Simulation summary

PET-OMat-S (machine-learned potential) run on Ta2SiC (P4/mmm) finished: energy of mixing ΔE_mix (reference states: TaC and TaSi, both in space group Fm-3m) = 419.3 meV atom⁻¹